AgPAsN (C2), ordered C2 structure with 50% unlike-atom pairs | rMS-RPBEl (remark: doubtful: it includes the strain energy of another functional's geometry) | ΔH$_{f}$ 0.27 eV/atom
Pb$_{4}$CdS$_{5}$ (R$\bar{3}$m) | SOGGA11 (remark: doubtful: it includes the strain energy of another functional's geometry) | ΔH$_{f}$ -0.45 eV/atom
Sn$_{2}$HgS$_{3}$ (I4/mmm) | r²SCAN+rVV10 | ΔH$_{f}$ -0.39 eV/atom
Hf4ZnIn3 (I4/mmm) | BEEF-vdW | ΔH$_{f}$ -0.10 eV/atom
ordered Hg$_{0.5}$Zn$_{0.5}$SnSb$_{2}$ (Aem2) | DFT-HSE06 (remark: doubtful: it includes the strain energy of another functional's geometry) | ΔH$_{f}$ -0.05 eV/atom
LiNbRhTl (F$\bar{4}$3m) | DFT-HSE06 | ΔH$_{f}$ -0.30 eV/atom
CsLaPbF6 (P321), P3 order with 40% unlike pairs | DFT-r2SCAN | ΔH$_{f}$ -3.51 eV/atom
TaNb$_{2}$Mo$_{3}$ (I4/mmm) | DFT-r2SCAN | ΔH$_{f}$ -0.15 eV/atom
Zr$_{2}$V$_{2}$C$_{3}$ (C2/m) | DFT (LDA) (remark: doubtful: it includes the strain energy of another functional's geometry) | ΔH$_{f}$ -0.75 eV/atom
TiFePt$_{2}$ (I4/mmm) | optB86b-vdW | ΔH$_{f}$ -0.70 eV/atom
WRu$_{2}$Ni$_{3}$Al$_{4}$ (P4mm) | DFT (LDA) (remark: doubtful: it includes the strain energy of another functional's geometry) | ΔH$_{f}$ -0.52 eV/atom
K2CdGeSe3S (Cmm2) | DFT-HSE06 | ΔH$_{f}$ -0.91 eV/atom
W$_{2}$Sn$_{3}$S$_{2}$Se$_{8}$ (P3m1) | DFT (LDA) (remark: doubtful: it includes the strain energy of another functional's geometry) | ΔH$_{f}$ -0.28 eV/atom
MgAl$_{2}$GeO$_{6}$ (P$\bar{3}$m1) | r²SCAN+D3(BJ) | ΔH$_{f}$ -2.73 eV/atom
CaCoNi$_{3}$O$_{8}$ (R$\bar{3}$m) | DFT-HSE06 | ΔH$_{f}$ -1.29 eV/atom
Lu5Se4S (I4/mmm) | DFT-HSE06 (remark: doubtful: it includes the strain energy of another functional's geometry) | ΔH$_{f}$ -1.78 eV/atom
TiBi$_{2}$FeO$_{6}$ (R$\bar{3}$) | vdW-DF-C09 | ΔH$_{f}$ -1.89 eV/atom
In$_{4}$AlN$_{3}$As$_{2}$ (Cm) | DFT-HSE06 (remark: doubtful: it includes the strain energy of another functional's geometry) | ΔH$_{f}$ -0.12 eV/atom
Nb2TaVGe2 (Immm) | TPSS (remark: doubtful: it includes the strain energy of another functional's geometry) | ΔH$_{f}$ -0.45 eV/atom
Sc$_{4}$GeAsTe$_{2}$ (P2/m) | PET-OMat-S (machine-learned potential) | ΔH$_{f}$ -1.18 eV/atom
Y$_{3}$As$_{4}$ (I$\bar{4}$3d) | PET-OMat-S (machine-learned potential) | ΔH$_{f}$ -1.12 eV/atom
YAu$_{2}$Cu$_{3}$O$_{6}$ (C2/m) | DFT-PBEsol | ΔH$_{f}$ -0.91 eV/atom
Ba5Mg (C2/m) | SOGGA | ΔH$_{f}$ 0.01 eV/atom
ordered W$_{0.5}$Mo$_{0.5}$O$_{3}$ (P4/mmm) | MS2 (remark: doubtful: it includes the strain energy of another functional's geometry) | ΔH$_{f}$ -2.03 eV/atom